Q: What does HSE06 on r2SCAN geometries give for a Ga atom (bonded to 4 O; 3.66 Å from the defect) at an O vacancy holding one H (charge +1; as H on metal; the missing O was bonded to 2 In, 1 Ga and 1 Zn; nearest metals Ga at 1.8 Å, Zn at 2.2 Å, In at 2.6 Å, In at 2.8 Å and Ga at 3.3 Å) in amorphous phase of InGaZnO4 (270 K/ps quench) (remark: such values missed their lab check; a learned potential made the glass; the sign means little, as η is near 1)?
A: The quadrupole interaction constant C_Q of the ⁷¹Ga nucleus is -13.6 MHz.